Simulation summary

Formula, System, Functional, Remark, ¹⁷O quadrupole coupling constant (C_Q) [MHz], Asymmetry parameter η of the electric field gradient tensor
amorphous InGaZnO₄, "O atom (bonded to 2 In and 2 Zn; 3.52 Å from the defect) at an O vacancy holding one H (charge +1; as H on metal; the missing O was bonded to 2 In, 1 Ga and 1 Zn; nearest metals Ga at 1.7 Å, In at 2.4 Å, Zn at 2.6 Å, In at 2.8 Å and Zn at 3.2 Å)", r²SCAN, such values missed their lab check; a learned potential made the glass, -3.12, 0.44